Relaxed structures from a DFT study of interstitial O near the interface of HfO2/SiO2 on Si(001)

They can include metastable forms and reference structures, such as a clean host or a free molecule. Learned potentials proposed many of the starting structures, and made any amorphous part.

A periodic cell (H8Hf66O261Si244, charge -2), relaxed in HSE06:
579
Lattice="10.8885 10.8885 0 -10.8885 10.8885 0 1.0762 -0.3654 37.9438" pbc="T T T"
O -2.55 8.088 0.212
O -8.017 13.593 0.164
O 2.871 13.59 0.162
O -2.55 18.978 0.216
Si -1.412 9.246 0.263
Si -6.844 14.72 0.296
Si 4.044 14.718 0.294
Si -1.412 20.135 0.264
Si 1.609 1.712 0.43
Si 2.017 7.036 0.366
Si -6.767 9.375 0.444
Si 4.121 9.371 0.441
Si 1.609 12.596 0.427
Si 2.019 17.928 0.37
Si -3.676 6.957 0.501
Si -3.675 17.844 0.503
Si -1.699 3.553 0.63
Si -3.373 12.665 0.582
Si 7.516 12.664 0.582
Si -1.699 14.441 0.632
Si 0.258 8.128 1.548
Si -8.048 10.926 1.637
Si 2.841 10.922 1.634
Si 0.259 19.019 1.552
Si 3.032 5.443 1.718
Si -2.395 10.882 1.716
Si 8.494 10.883 1.72
Si 5.685 13.649 1.67
Si -5.204 13.65 1.673
Si 3.036 16.331 1.717
Si -2.569 5.367 1.807
Si -5.238 8.174 1.76
Si 5.649 8.174 1.761
Si -2.569 16.255 1.812
Si 0.115 2.743 1.867
Si 0.117 13.628 1.865
Si -1.087 6.774 3
Si -9.346 9.512 3.01
Si 1.542 9.509 3.007
Si -6.602 12.248 2.995
Si 4.286 12.245 2.99
Si -1.086 17.662 3.003
Si 1.574 4.139 3.079
Si -6.534 6.777 3.131
Si 4.35 6.778 3.132
Si -3.836 9.55 3.058
Si 7.05 9.55 3.06
Si 1.577 15.025 3.074
Si -1.092 1.27 3.2
Si -3.95 4.087 3.168
Si -1.09 12.154 3.196
Si -3.95 14.975 3.173
Si -2.525 2.687 4.446
Si 0.225 5.47 4.45
Si -2.466 8.141 4.38
Si -7.96 8.166 4.394
Si 2.924 8.168 4.397
Si -5.24 10.892 4.396
Si 5.645 10.895 4.396
Si -7.946 13.61 4.393
Si -2.522 13.568 4.444
Si 2.945 13.607 4.388
Si 0.23 16.354 4.446
Si -2.467 19.031 4.383
Si -5.232 5.445 4.544
Si -10.618 10.816 4.506
Si 0.27 10.811 4.504
Si -5.239 16.335 4.545
Si -1.142 4.07 5.784
Si 4.267 4.06 5.822
Si -3.815 6.811 5.813
Si 1.58 6.823 5.794
Si -6.581 9.515 5.771
Si -1.134 9.471 5.807
Si 4.299 9.523 5.772
Si -9.267 12.238 5.801
Si -3.884 12.222 5.792
Si 1.621 12.236 5.795
Si 6.997 12.232 5.791
Si 4.269 14.947 5.814
Si -1.135 14.951 5.778
Si -3.821 17.7 5.812
Si 1.588 17.706 5.787
Si -1.135 20.364 5.808
Si 0.228 2.709 7.146
Si -2.506 10.851 7.132
Si 8.38 10.867 7.125
Si -5.229 13.589 7.148
Si 0.234 13.591 7.145
Si 2.931 16.336 7.149
Si -2.482 5.425 7.179
Si 2.92 5.452 7.154
Si 0.22 8.134 7.184
Si -5.208 8.162 7.154
Si 5.677 8.174 7.15
Si -7.915 10.88 7.166
Si 2.968 10.888 7.174
Si 5.656 13.598 7.154
Si -2.485 16.304 7.162
Si 0.226 19.02 7.169
Si -1.156 1.342 8.49
Si -3.874 4.062 8.517
Si 1.575 4.09 8.513
Si -6.57 6.778 8.51
Si 4.312 6.791 8.504
Si -9.287 9.493 8.501
Si -3.835 9.507 8.525
Si 1.586 9.51 8.513
Si 7.04 9.535 8.518
Si -6.54 12.231 8.531
Si -1.149 12.219 8.488
Si 4.327 12.255 8.539
Si -3.861 14.931 8.509
Si 1.582 14.978 8.504
Si -1.135 17.663 8.525
Si -1.131 6.78 8.559
Si 2.985 2.749 9.836
Si 11.084 10.835 9.819
Si -5.22 5.416 9.896
Si 0.221 5.418 9.915
Si 5.67 5.413 9.858
Si -7.913 8.149 9.874
Si -2.511 8.129 9.921
Si 8.383 8.145 9.871
Si 2.974 8.171 9.873
Si 0.189 10.846 9.855
Si -5.174 10.865 9.889
Si 5.715 10.915 9.89
Si -2.519 13.548 9.879
Si 8.368 13.582 9.876
Si 2.984 13.666 9.868
Si 0.216 16.309 9.879
Si 1.612 1.322 11.06
Si 1.582 12.26 11.09
Si -1.187 4.057 11.24
Si 1.616 6.801 11.23
Si 6.999 6.789 11.215
Si -6.475 9.458 11.226
Si 4.368 9.542 11.213
Si 9.729 9.503 11.246
Si -1.181 14.946 11.198
Si 1.596 17.667 11.21
Si 4.354 4.065 11.271
Si -3.891 6.772 11.281
Si -1.16 9.503 11.287
Si -3.829 12.179 11.316
Si 7.034 12.263 11.323
Si 4.315 15.004 11.327
Si 0.236 2.606 12.408
Si -7.881 10.901 12.393
Si 2.998 10.996 12.436
Si 0.205 13.54 12.458
Si 3.01 5.49 12.598
Si 0.263 8.159 12.6
Si 5.692 8.168 12.62
Si -2.545 16.316 12.566
Si 0.243 19.034 12.562
Si -2.539 5.418 12.652
Si -5.247 8.051 12.721
Si 8.362 10.826 12.663
Si -5.191 13.558 12.666
Si 5.696 13.645 12.733
Si 2.999 16.464 12.654
Si -2.545 10.761 12.756
Si 1.623 3.968 13.681
Si -9.14 9.506 13.743
Si 1.558 14.957 13.72
Si 1.694 9.623 13.764
Si -1.082 6.76 13.941
Si -6.554 12.095 13.928
Si 9.899 12.099 13.87
Si -1.087 12.192 13.92
Si -1.158 17.686 13.9
Si 4.265 6.921 14.049
Si 4.281 12.248 13.991
Si -3.87 14.973 14.021
Si 7.019 9.478 14.108
Si -3.857 9.322 14.207
Si 7.105 14.923 14.158
Si 4.422 17.566 14.206
Si 0.145 5.104 15.029
Si 0.648 0.094 15.127
Si 2.697 2.433 15.056
Si 0.024 16.056 15.064
Si -2.003 2.816 15.156
Si -7.55 8.59 15.182
Si 3.325 8.809 15.222
Si -5.773 10.272 15.238
Si 5.144 10.419 15.218
Si 0.602 11.126 15.171
Si 2.64 13.496 15.16
Si -2.162 13.816 15.191
Si 5.868 5.749 15.291
Si 8.234 7.847 15.407
Si -2.514 7.735 15.549
O 1.604 1.341 15.579
O -0.921 3.985 15.613
O 1.591 12.336 15.644
O 7.071 6.756 15.733
O -1.07 14.954 15.661
H 0.936 5.726 16.113
O -3.486 6.55 16.08
Si -4.276 5.138 16.211
H 0.771 16.718 16.154
O 3.14 3.245 16.393
O 8.471 12.917 16.547
O -2.687 13.005 16.511
O 3.024 14.326 16.51
O 0.366 21.07 16.528
O 0.36 10.293 16.561
H -5.523 10.747 16.63
H 5.454 10.797 16.626
O 5.145 5.376 16.701
O 2.585 8.759 16.717
O 2.513 19.438 16.658
O -1.718 8.168 16.933
O -1.998 19.051 16.883
O 5.213 16.382 16.961
O -3.517 4.188 17.318
Si 1.4 9.521 17.549
Si 1.319 20.162 17.497
O -4.434 14.344 17.84
Si 2.693 3.322 17.944
Si 8.17 13.791 17.885
O -1.056 16.814 17.941
O -0.602 6.002 18.014
Si -3.075 13.494 18.004
Si 2.442 14.595 18
O 0.843 14.909 17.965
O 1.266 4.067 18.114
Si -5.522 15.493 18.092
Si -1.161 18.42 18.129
Si -0.885 7.588 18.204
O 0.321 19.065 18.162
O 0.508 8.414 18.334
O -1.322 3.447 18.51
O -8.22 12.721 18.534
O -1.785 14.334 18.537
Si 4.782 16.498 18.513
O 3.92 4.126 18.64
O 2.104 10.576 18.561
Si -0.561 15.415 18.609
O 3.284 15.845 18.621
Si -0.166 4.577 18.687
O -8.914 10.185 18.67
O 2.69 13.218 18.818
O -3.501 12.274 18.949
O 7.373 12.839 18.95
O -5.918 7.125 19.104
O 6.016 5.55 19.232
O 5.814 15.577 19.365
Si -8.851 11.589 19.484
Si 2.084 11.896 19.518
O -1.951 18.701 19.546
O -1.745 7.794 19.589
O 0.527 1.195 19.826
O 0.521 12.223 19.841
O -4.271 9.915 19.915
O 6.569 10.343 19.885
Si -3.408 11.265 20.216
Si 7.431 11.724 20.152
O -0.279 15.687 20.168
O -0.046 4.833 20.263
O 9.01 11.344 20.325
O -1.774 11.1 20.378
Hf -5.067 8.174 20.56
Si -4.538 16.153 20.787
O -8.036 11.477 20.859
O 2.901 11.611 20.874
Si 6.368 15.613 20.867
Si -0.548 1.054 20.993
Si -0.551 11.939 20.994
O -3.025 4.231 21.119
O -3.128 15.469 21.14
Si -1.717 18.926 21.137
Si -1.809 7.951 21.198
Hf 5.99 8.959 21.18
O -4.559 6.281 21.379
O 6.356 6.764 21.43
O -5.675 15.17 21.416
O -0.474 19.8 21.458
O 3.174 5.861 21.62
O -3.83 11.933 21.617
O 6.98 12.27 21.598
O 5.266 14.76 21.704
O 3.434 16.669 21.699
Hf -1.138 4.466 21.806
O -3.32 8.305 21.752
O 4.159 8.318 21.794
O -0.924 13.322 21.842
Hf -1.228 15.39 21.807
O -0.789 2.439 21.868
O -6.561 8.271 21.904
O 7.839 8.675 21.928
O -0.834 8.957 21.888
O -1.642 6.518 21.993
O 1.532 7.874 22.025
O -1.629 17.524 22.014
O 1.687 18.659 22.033
O 2.833 3.216 22.166
Si 3.819 4.477 22.171
Si 2.982 7.315 22.286
O 10.891 11.132 22.291
O 0.137 11.206 22.273
O 2.727 14.129 22.256
Si 3.88 15.237 22.32
Si 3.118 18.114 22.346
O 5.438 10.315 22.538
O -5.96 10.721 22.689
Hf -7.673 11.934 22.743
Hf 3.055 11.986 22.8
Hf 0.707 20.128 23.037
O 0.389 4.853 23.149
Hf 0.638 9.295 23.123
O 0.331 15.738 23.136
Hf -3.394 6.637 23.24
Hf 7.53 6.711 23.267
O -8.36 9.998 23.327
O 2.577 10.024 23.265
Hf -4.449 11.814 23.486
Hf 6.55 11.823 23.483
O 4.818 12.848 23.593
O 1.563 1.832 23.689
O 1.498 12.74 23.747
O -6 13.097 23.669
O 3.765 4.742 23.818
O -4.461 15.987 23.79
Hf -0.446 1.55 23.903
O -2.047 4.86 23.917
O -4.446 5.014 23.861
Hf -0.529 12.48 23.903
O -2.085 15.828 23.919
O 3.294 7.328 23.967
O 5.847 7.674 24.028
Hf -6.398 9.257 24.019
O 8.391 12.893 23.981
O -2.541 12.983 23.965
O 3.789 15.499 23.954
O 3.358 18.126 24.008
Hf 1.828 3.833 24.146
O -5.016 7.593 24.057
Hf 4.421 9.26 24.088
Hf 1.766 14.758 24.203
O 0.534 7.863 24.617
O 0.56 18.74 24.566
Hf -0.504 6.054 24.696
O -2.222 7.428 24.726
O 10.631 10.633 24.717
O -0.304 10.673 24.71
Hf -0.514 16.975 24.703
O -2.202 18.386 24.748
O -4.618 10.166 24.767
O 6.182 10.229 24.866
Hf 5.006 5.995 24.956
Hf 7.506 14.525 25.018
Hf -3.44 14.559 24.968
Hf 5.034 16.85 25.023
O -7.178 11.339 25.097
O 3.658 11.272 25.078
O 0.087 3.096 25.238
O 0.044 13.989 25.259
O 1.324 16.427 25.447
O 1.332 5.531 25.451
O 6.543 12.628 25.501
O -4.337 12.58 25.556
Hf 4.5 13.137 25.702
Hf -6.371 13.157 25.751
O 2.678 3.072 25.89
O -7.209 8.84 25.929
O 2.655 13.917 25.91
O -5.326 14.986 25.909
Hf 2.117 7.357 25.964
O 3.684 8.817 25.99
O 5.569 14.939 25.989
Hf 2.139 18.267 25.953
O 6.663 6.332 26.32
O -4.231 6.314 26.366
O 3.718 6.084 26.477
O -2.312 9.784 26.491
O 8.582 9.809 26.499
O 3.711 16.978 26.505
O -1.155 6.031 26.579
O -1.152 16.931 26.58
Hf -2.622 7.606 26.731
Hf -4.092 10.7 26.68
Hf 6.802 10.693 26.722
Hf 8.263 7.625 26.752
O 1.25 9.153 26.841
Hf -0.396 10.456 26.765
Hf 10.51 10.47 26.752
O 1.25 20.038 26.832
O 1.433 0.813 26.857
O -2.921 3.789 26.923
Hf -7.879 10.512 26.854
Hf 2.993 10.505 26.889
O 1.418 11.685 26.862
O -2.944 14.672 26.879
O -0.985 1.493 27.038
O -0.993 12.366 27.044
Hf 0.903 2.751 27.12
Hf 0.893 13.623 27.156
O 4.668 11.833 27.338
O -6.196 11.78 27.37
O -4.451 8.893 27.531
O 6.473 8.878 27.548
Hf -4.413 4.941 27.913
Hf -4.418 15.831 27.857
O 1.903 6.933 28.039
O -0.937 7.964 27.987
O 1.901 17.833 28.032
O -0.948 18.855 28.002
O -0.529 3.949 28.194
O -3.644 12.02 28.175
O 7.232 12.064 28.165
O -0.55 14.834 28.19
O 2.203 3.82 28.31
O 2.193 14.727 28.313
Hf -2.068 13.415 28.351
Hf 8.851 13.417 28.374
O -6.005 14.551 28.403
Hf 3.331 5.506 28.454
O -2.888 6.201 28.55
O 4.866 14.601 28.508
Hf 3.333 16.413 28.478
O -2.899 17.085 28.532
Hf -0.962 5.897 28.712
Hf -0.968 16.785 28.715
O -5.71 6.439 28.84
O 5.176 6.421 28.822
O -8.122 9.729 28.832
Hf 0.804 8.54 28.949
O 2.749 9.73 28.855
O -0.29 10.355 28.852
O 10.606 10.356 28.852
Hf 0.81 19.43 28.941
Hf -5.321 12.752 29.188
Hf 5.565 12.789 29.195
O 0.892 1.902 29.373
Hf -5.152 8.388 29.363
Hf 5.738 8.36 29.368
O 0.908 12.791 29.356
O -3.631 14.373 29.394
O 7.27 14.374 29.414
O 5.368 10.51 29.644
O -5.518 10.526 29.691
O -7.197 12.418 29.893
O 3.698 12.416 29.898
O 0.144 6.969 30.092
O 0.145 17.861 30.091
Hf 2.337 3.003 30.184
O -1.648 12.783 30.243
Hf 2.346 13.903 30.182
O 9.236 12.77 30.264
O 2.886 5.139 30.355
O 7.343 8.245 30.366
O -3.544 8.264 30.358
O 2.864 16.042 30.369
Hf -7.34 10.383 30.506
Hf 3.568 10.385 30.509
Hf -0.021 11.406 30.558
Hf 10.871 11.397 30.563
O -1.368 4.649 30.775
O -1.368 15.543 30.774
O -6.508 8.505 30.883
O 4.396 8.506 30.889
O 0.895 9.383 30.863
O 0.922 20.27 30.858
O -5.054 13.393 31.241
O 5.843 13.38 31.251
Hf -2.987 14.148 31.371
Hf 7.91 14.141 31.392
O 1.922 0.864 31.612
O 1.917 11.751 31.606
O 1.06 3.718 31.661
O 1.059 14.597 31.659
Si -3.193 8.442 31.92
Si 7.7 8.435 31.926
O 3.505 3.42 32.049
Si -0.315 4.511 31.978
O 3.513 14.312 32.042
Si -0.314 15.396 31.975
O -3.827 4.932 32.098
Hf 0.256 7.888 32.115
O -3.825 15.826 32.094
Hf 0.265 18.775 32.112
O 2.389 7.239 32.248
O -1.732 7.881 32.17
O -1.725 18.769 32.17
O -3.437 9.981 32.325
O 7.454 9.977 32.321
O -1.021 11.006 32.26
O 9.872 10.992 32.268
O 2.387 18.126 32.257
Hf 2.508 5.213 32.437
Hf 2.507 16.101 32.447
Si -6.075 13.507 32.509
Si 4.813 13.503 32.511
O 0.341 5.84 32.603
O -3.07 12.627 32.628
O 7.823 12.619 32.646
O 0.345 16.725 32.6
O -4.383 7.611 32.746
O -7.688 9.862 32.702
O 3.198 9.861 32.695
O 6.511 7.61 32.758
O 4.732 5.98 32.946
Hf -6.837 7.98 32.941
Hf 4.049 7.977 32.946
Si -2.483 11.164 32.918
Si 8.41 11.153 32.924
O -6.663 12.039 32.897
O 4.218 12.036 32.89
O 4.729 16.867 32.946
Si -8.163 11.382 32.995
Si 2.717 11.379 32.989
O -1.089 3.603 33.108
Si -4.513 5.964 33.095
Si 6.379 5.963 33.098
O -1.086 14.492 33.109
O 0.281 8.716 33.924
O -5.474 14.208 33.855
O 5.414 14.201 33.857
O 0.283 19.602 33.923
O 1.911 0.792 34.322
O 1.906 11.678 34.318
O 2.441 5.229 34.402
O 2.441 16.116 34.412
O -3.706 5.865 34.512
O -2.619 10.979 34.543
O 8.271 10.964 34.549
O -3.701 16.746 34.514
Si -0.892 3.444 34.761
O 3.415 7.644 34.809
Si -0.89 14.335 34.76
O 3.421 18.532 34.809
O 0.629 2.89 35.123
O 0.629 13.776 35.124
O -1.267 4.91 35.316
O -1.631 7.461 35.255
O -2.082 13.402 35.281
O 8.809 13.393 35.281
O -1.259 15.802 35.318
O -1.629 18.35 35.257
O 3.486 2.528 35.357
Si 2.45 6.474 35.426
Si -0.137 8.136 35.358
O 3.487 13.408 35.355
Si -5.778 13.679 35.381
Si 5.111 13.672 35.382
Si 2.454 17.366 35.429
Si -0.134 19.025 35.359
Si 1.958 1.947 35.466
Si -2.413 6.064 35.486
O -4.679 12.467 35.517
O 6.211 12.459 35.516
Si 1.957 12.831 35.465
Si -2.408 16.952 35.487
Si -3.067 12.141 35.566
Si 7.822 12.133 35.567
O 0.942 6.991 35.72
O 0.946 17.884 35.724
O -0.084 9.206 36.612
O -5.451 14.67 36.637
O 5.438 14.665 36.636
O -0.085 20.095 36.614
O 1.881 1.241 36.923
O 2.876 5.908 36.892
O 1.881 12.123 36.921
O 2.88 16.801 36.896
O -3.037 6.002 36.984
O -3.033 16.89 36.986
O -2.739 11.679 37.069
O 8.15 11.674 37.071
H -0.146 3.612 37.244
H -5.044 9.586 37.179
H 5.845 9.581 37.177
H -0.147 14.503 37.246
O -6.773 7.881 37.91
O 4.117 7.875 37.906
